a learned potential, harmonic, on a structure that the potential relaxed and DFT didn't run on NaCa3SbO6 in R-3c, element: Sb finished: lowest zone-center optical phonon frequency (MLIP, imaginary shown as negative) = 126 cm^-1, MLIP highest zone-center phonon frequency without the non-analytical correction = 697 cm^-1, phonon ω_min over cell-doubling q (ML potential, < 0 if imaginary) = 82 cm^-1, imaginary soft-mode frequency from an ML potential (most negative value, 0 if none) = 0 cm^-1, maximum phonon frequency (machine-learning potential) = 720 cm^-1, ⟨ωph⟩ (ML potential) = 332 cm^-1
a learned potential, harmonic, on a structure that the potential relaxed and DFT didn't run on RbK2LiS2O8 in P-3m1, element: Li finished: lowest zone-center optical phonon frequency (MLIP, imaginary shown as negative) = 72 cm^-1, MLIP highest zone-center phonon frequency without the non-analytical correction = 1224 cm^-1, phonon ω_min over cell-doubling q (ML potential, < 0 if imaginary) = 23 cm^-1, imaginary soft-mode frequency from an ML potential (most negative value, 0 if none) = 0 cm^-1, maximum phonon frequency (machine-learning potential) = 1248 cm^-1, ⟨ωph⟩ (ML potential) = 425 cm^-1